{"formula": "ScAgZnSn", "sg": "Pmmm", "xc": "DFT-r2SCAN", "450 nm reflectance [%]": 52, "550 nm reflectance [%]": 55, "633 nm reflectance [%]": 54, "650 nm reflectance [%]": 54}
{"formula": "CaLa₂YSb₄", "sg": "P2/m", "xc": "r2SCAN+rVV10", "450 nm reflectance [%]": 31, "550 nm reflectance [%]": 30, "633 nm reflectance [%]": 30, "650 nm reflectance [%]": 30}
{"formula": "IrPd₃", "sg": "I4/mmm", "xc": "DFT-r2SCAN", "450 nm reflectance [%]": 74, "550 nm reflectance [%]": 77, "633 nm reflectance [%]": 78, "650 nm reflectance [%]": 78}
{"formula": "CaPtAl₃", "sg": "Pnma", "xc": "DFT-r2SCAN", "450 nm reflectance [%]": 48, "550 nm reflectance [%]": 52, "633 nm reflectance [%]": 54, "650 nm reflectance [%]": 54}
{"formula": "LaPd₂CuGa₂", "sg": "Cmmm", "xc": "DFT-r2SCAN", "450 nm reflectance [%]": 45, "550 nm reflectance [%]": 53, "633 nm reflectance [%]": 58, "650 nm reflectance [%]": 59}
{"formula": "La₁₁Ni₄Ge₆", "sg": "C2/m", "xc": "DFT-r2SCAN", "450 nm reflectance [%]": 48, "550 nm reflectance [%]": 49, "633 nm reflectance [%]": 50, "650 nm reflectance [%]": 50}
{"formula": "Sr₂Pd₃Ga₂", "sg": "C2/m", "xc": "DFT-r2SCAN", "450 nm reflectance [%]": 40, "550 nm reflectance [%]": 46, "633 nm reflectance [%]": 56, "650 nm reflectance [%]": 57}
{"formula": "ZrTaSi", "sg": "Pnma", "xc": "DFT-r2SCAN", "450 nm reflectance [%]": 47, "550 nm reflectance [%]": 50, "633 nm reflectance [%]": 51, "650 nm reflectance [%]": 52}